Compound & Symmetry & Case & Functional & Remark & Result \\
\hline
rhombohedral SrAu6Ge & R-3m, No. 166 & - & GGA-PBEsol & - & density of states within about 0.2 eV of the Fermi energy 0.329 states/eV per atom \\
trigonal RhPCl2 & P3m1, No. 156 & two-dimensional structure, 2 layers & HISS & - & computed direct band gap 3.458 eV \\
tetragonal Ti4VFe5(110) surface & P4/mmm, No. 123 & 8.2 Å film & GGA-PBEsol & - & magnetic moment 0.00 Bohr magnetons per atom \\
orthorhombic Zr2Co2Sn(100) surface & Cmmm, No. 65 & 5.8 Å film & LDA & - & surface energy per unit area 2.27 J m⁻² \\
L12 VCo3 & - & Co-site Rh (Rh_Co), 1 in 24 & HSE06 & - & energy of substitution -0.90 eV \\
cobaltite (CoAsS) & - & (010) surface, 5.5 Å film & r²SCAN+rVV10 & - & valence band maximum below the vacuum level 5.09 eV \\
tetragonal Y2MnAsO8 & I-4m2, No. 119 & neutral O vacancy defect (v_O) (next to 1 Mn), 36-atom cell & HSE06 & - & computed max. energy gap near EF 2.302 eV; computed HOMO-LUMO energy gap ΔEHL 2.302 eV; total spin moment per cell 8 μB; largest atomic spin magnetic moment 3.139 μB \\
orthorhombic YSc4Hf & Amm2, No. 38 & Y-site Ta (Ta_Y), 1 in 6 & r²SCAN & - & energy of substitution 0.62 eV \\
orthorhombic TiTaW2(010) surface & Imm2, No. 44 & 4.5 Å film & r²SCAN+rVV10 & - & density of states within about 0.2 eV of the Fermi energy 1.272 states/eV per atom \\
tetragonal La3Ag2Zn(110) surface & P4/mmm, No. 123 & 10.6 Å film & PET-MAD-S 1.6 (machine-learned potential) & - & surface energy per unit area 0.79 J m⁻² \\
cubic Fe6ZnInN2 & Fm-3m, No. 225 & neutral In vacancy defect (v_In), 40-atom cell & GGA-PBEsol & - & average outward relaxation of the first-neighbor shell around the defect -0.092 Å; largest displacement of a host atom 0.092 Å \\
monoclinic VAu(100) surface & P2_1/m, No. 11 & 10.9 Å film & HISS & doubtful: it includes the strain energy of another functional's geometry & surface energy per unit area 1.37 J m⁻² \\
rhombohedral ordered Ga0.75Al0.25N(11-20) surface & R3m, No. 160 & 6.3 Å film & r²SCAN+D4 & - & valence band maximum below the vacuum level 5.93 eV \\
hexagonal Sc4InGeC2(11-20) surface & P-6m2, No. 187 & 4.9 Å film & r²SCAN & - & WF 3.15 eV \\
orthorhombic SrAgIn2 & Cmcm, No. 63 & neutral Ag vacancy defect (v_Ag), 32-atom cell & EV93 & - & density of states within about 0.4 eV of the Fermi energy 0.423 states/eV per atom \\
tetragonal U2Pt2In & P4/mbm, No. 127 & - & LDA & not the ground state & density of states within about 0.2 eV of the Fermi energy 2.800 states/eV per atom; spin polarization around the Fermi energy 68.31 %; largest atomic spin magnetic moment 1.387 μB \\